First-principles data

Q: What does MEAM (force field) give for Mn3Co2Ni7 [P2/m] (-1.6% biaxial strain in the (001) plane)?
A: The strain energy is 5.533 meV atom⁻¹ and the avg. in-plane stress (+ = tension) is -4.967 GPa.

Task: estimate the PBE result for trigonal HfTiSi2C4 [P3m1, #156] (biaxial ε∥ = +3%, (0001) plane).
Answer: strain energy 22.35 meV atom⁻¹ and avg. in-plane stress (+ = tension) 9.336 GPa

Q: What does SevenNet-l3i5 (machine-learned potential) give for monoclinic CoNiSi4 [C2/m, #12] (-2.4% (001) biaxial strain, out-of-plane dimension fixed)?
A: The strain energy is 19.73 meV atom⁻¹ and the avg. in-plane stress (+ = tension) is -10.93 GPa.

Task: estimate the r²SCAN result for orthorhombic Ti2Ta2Ru5Al [Amm2, #38] (+1% uniaxial deformation along [001]).
Answer: strain energy 1.271 meV atom⁻¹ and σ (uniaxial, tension positive) 2.996 GPa

Task: estimate the PBEsol result for cubic Cu2S [Pn-3m, #224] (biaxial ε∥ = +3%, (001) plane).
Answer: strain energy 1.069 meV atom⁻¹ and avg. in-plane stress (+ = tension) 0.347 GPa

Task: estimate the rigid-ion Morse (force field) result for triclinic Li2Al2SiGe3O12 [P1, #1] (uniaxial [100] strain of +1.6%, laterally clamped).
Answer: strain energy 1.876 meV atom⁻¹ and σ (uniaxial, tension positive) 3.476 GPa

Q: What does PET-OMAD-S (machine-learned potential) give for rhombohedral Zr4HfO10 [R-3m, #166] (biaxial ε∥ = +2%, (0001) plane)?
A: The strain energy is 7.919 meV atom⁻¹ and the avg. in-plane stress (+ = tension) is 5.705 GPa.

Q: What does MACE-MPA-0 (machine-learned potential) give for spinel LiTi2O4 [Fd-3m] (-1.5% biaxial strain in the (001) plane)?
A: The strain energy is 2.921 meV atom⁻¹ and the avg. in-plane stress (+ = tension) is -2.943 GPa.